Task: estimate the PBEsol on r2SCAN geometries result for the intrinsic stacking fault on (111) in elemental ruthenium (Fm3̄m) (stretched by 3% perpendicular to the plane, with the work term for that constant stress included) (remark: not checked against measurements).
Answer: fault energy -411 mJ/m²

Q: What does r2SCAN give for the intrinsic stacking fault on (111) in aluminium antimonide (F4̄3m) (n = 10×10²⁰ cm⁻³) (remark: not checked against measurements)?
A: The fault energy is 21.0 mJ/m².

Task: estimate the r2SCAN result for the intrinsic stacking fault on (111) in ZnS (F-43m) (under 2% tensile biaxial strain in the plane) (remark: not checked against measurements).
Answer: fault energy 16.0 mJ/m²

Q: What does PBEsol on r2SCAN geometries give for the intrinsic stacking fault on (111) in GaAs (F-43m) (in a short supercell) (remark: the same calculation in r2SCAN missed its lab check on alloys)?
A: The fault energy is 46.8 mJ/m².

Q: What does r2SCAN with an RPA correction give for the double Shockley stacking fault (6,2) on (0001) in carborundum (P6₃mc) (4H, Zhdanov sequence along the outward normal of the Si face) (remark: not checked against measurements)?
A: The fault energy is -10.7 mJ/m².

Q: What does PBEsol on r2SCAN geometries give for the extrinsic stacking fault on (111) in indium monophosphide (F4̄3m) (remark: not checked against measurements)?
A: The fault energy is 18.4 mJ/m².

Q: What does HSE06 on r2SCAN geometries give for the inversion domain boundary of the type IDB* on (11-20) in aluminium nitride (P6₃mc) (remark: not checked against measurements)?
A: The fault energy is 282 mJ/m².

Task: estimate the r2SCAN result for the antiphase boundary on (110) in indium monoantimonide (F4̄3m) (laterally displaced from the ideal structure) (remark: not checked against measurements).
Answer: fault energy 223 mJ/m²

Task: estimate the RPBE on r2SCAN geometries result for the coherent twin boundary on (111) in Pd (Fm-3m) (under 2% compressive biaxial strain in the plane) (remark: not checked against measurements).
Answer: fault energy 53.4 mJ/m²

Q: What does LDA on r2SCAN geometries give for the coherent twin boundary on (111) in Cu3Au (Pm-3m) (under 2% tensile biaxial strain in the plane) (remark: not checked against measurements)?
A: The fault energy is 48.4 mJ/m².

Q: What does RPBE on r2SCAN geometries give for the intrinsic stacking fault on (111) in Rh (Fm-3m) (under 3% tensile strain along the plane's normal, counting the work against that constant stress) (remark: not checked against measurements)?
A: The fault energy is 175 mJ/m².

Q: What does r2SCAN with an RPA correction give for the intrinsic stacking fault on (111) in boron monophosphide (F4̄3m)?
A: The fault energy is 88.0 mJ/m².